{"compound": "Sc3RhGaAl2SnGe", "space_group": "Pm", "method": "DFT (r2SCAN)", "D_calc [g cm⁻³]": 5.573, "average nearest-neighbour interatomic distance [Å]": 2.664, "length of lattice vector a [Å]": 6.789, "lattice parameter b [Å]": 4.104, "lattice parameter c [Å]": 6.804, "interaxial angle β in the conventional cell [deg]": 119.7}